Compound  Symmetry  System  Theory  Remark  Result  expt.
Sn2InAg  #123  +4.5% [100]/[001] shear strain  AM05  -  frequency of the lowest Γ-point optical mode (negative values denote imaginary frequencies) 24.73 1/cm  -
NiAl (nickel monoaluminide)  #198  -  HSEsol  -  calculated electronic band gap 0.00 eV  NiAl (CsCl structure, Pm-3m): band gap 0 eV (metallic, no gap)
Ti2Ge  I4/mmm  -  HSE06  doubtful: it includes the strain energy of another functional's geometry  ΔHf -0.53 eV per atom  -
Hf2Se3Te  #8  -  r²SCAN+D3(BJ)  -  ΔHf -1.40 eV per atom  -
LiInO2  R-3m  -  r²SCAN  doubtful  mh* (harmonic average over directions) 1.163 m_e  -
SnW  #191  fixed VSn cell  WC  -  mean density of states in a window of roughly ±0.2 eV centred on EF 0.521 states/eV per atom  -
AlBAs2  #160  -  PBEsol0  -  calculated minimum direct band gap 1.925 eV  -
BaAg2SnS4  I222  -1.2% uniaxial strain along [010]  r²SCAN  without LO-TO splitting  highest-frequency Γ mode without LO–TO splitting 350 1/cm  -